Simulation summary

cubic Rh (No. 225), H atoms randomly occupying interstitial sites, concentration of 5.8 per 100 host sites / PBEsol / shortest distance from H to the nearest H 2.68 Å / shortest distance from H to the nearest Rh 1.90 Å / shortest distance from Rh to the nearest Rh 2.61 Å
cubic Al₃Sc (No. 221), H atoms randomly occupying interstitial sites, 5.8 per 100 host lattice sites, initially placed at the site picked by a machine-learned interatomic potential / PBEsol (remark: the interstitials may not be on their most stable site) / shortest distance from H to the nearest H 2.27 Å / shortest distance from H to the nearest Sc 1.89 Å / shortest distance from H to the nearest Al 1.80 Å / shortest distance from Sc to the nearest Sc 4.02 Å / shortest distance from Sc to the nearest Al 2.75 Å / shortest distance from Al to the nearest Al 2.73 Å
cubic ZrN (No. 225), random distribution of H on the N sublattice, N-site fraction 6%, overall site fraction 2.9/100 / PBEsol / shortest distance from H to the nearest H 3.21 Å / shortest distance from H to the nearest N 3.19 Å / shortest distance from H to the nearest Zr 2.23 Å / shortest distance from N to the nearest N 3.19 Å / shortest distance from N to the nearest Zr 2.21 Å / shortest distance from Zr to the nearest Zr 3.13 Å
cubic Al (No. 225), H atoms randomly occupying interstitial sites, concentration of 5.8 per 100 host sites / PBEsol / shortest distance from H to the nearest H 2.74 Å / shortest distance from H to the nearest Al 1.83 Å / shortest distance from Al to the nearest Al 2.71 Å